DFT results

We ran r²SCAN on orthorhombic strontium bismuth tantalate (100) [#36] and found that its surface energy σ is 0.95 J/m².

We ran r²SCAN on CoMnTi (001) [#74] and found that its surface energy σ is 2.50 J/m².

We ran GGA-PBEsol on GeHfZr2 (101) [#86] and found that its surface energy σ is 1.95 J/m².

When the (110) surface of CaGeI4 [Cmmm] is calculated with r²SCAN (remark: perhaps lowered by a distortion), the surface energy σ is 0.13 J/m².

We ran r²SCAN on the (01-12) surface of Pt2GaSi3 [R3m] and found that its surface energy σ is 0.95 J/m².

When Al2GeTi (111) [#131] is calculated with r²SCAN, the surface energy σ is 1.23 J/m².

When the (111) surface of RhMo2O6 [P42/mnm] is calculated with r²SCAN, the surface energy σ is 1.26 J/m².

We ran r²SCAN on the (011) face of scandium oxyorthosilicate (Sc2SiO5) [#2] and found that its surface energy σ is 1.34 J/m².

When Al3N4Ta (01-12) [#156] is calculated with r²SCAN, the surface energy σ is 2.13 J/m².

When C2GaHf3 (0001) [#194] is calculated with r²SCAN, the surface energy σ is 2.14 J/m².

When La2Mg2O12SbSr2Ta (011) [#1] is calculated with r²SCAN, the surface energy σ is 1.44 J/m².

We ran r²SCAN on AgHfS6Ti2 (2-1-11) [#162] and found that its surface energy σ is 0.46 J/m².

We ran r²SCAN on Ba3Mg4Si4 (100) [#71] and found that its surface energy σ is 0.69 J/m².

We ran r²SCAN on the (01-1) surface of GdBi15O16(SO3)8 [P1] and found that its surface energy σ is 0.44 J/m².

When IrPt2W (114) [#119] is calculated with r²SCAN, the surface energy σ is 2.49 J/m².

We ran r²SCAN on CaO12Pb2SnTlV3 (101) [#2] and found that its surface energy σ is 0.36 J/m².